Computed values

When ferroelectric lithium niobate (space group R3c) is calculated with PBE, the lowest zone-center optical phonon frequency (negative if imaginary) is 143.2 1/cm. We ran PET-OMat-S (machine-learned potential) on galena (lead(II) sulfide) (space group Fm-3m) (+1.5% (001) biaxial strain, out-of-plane dimension fixed) and found that its lowest zone-center optical phonon frequency (negative if imaginary) is -42.31 1/cm.